DFT results

Calculations on adsorbed H atom on H-precovered Ru(0001), precoverage 7.5 × 10¹⁴ cm⁻² (1.59 nm² of surface per periodic cell) with rev-vdW-DF2 (remark: this method missed its lab check on clean surfaces) yield a formation energy (against H2(g)) of -0.56 eV. Calculations on CH3CO on Mo(321) with r2SCAN+rVV10//rev-vdW-DF2 (remark: the same calculation in rev-vdW-DF2 missed its lab check) yield a formation energy (against CH4(g), H2O(g) and H2(g)) of 0.66 eV.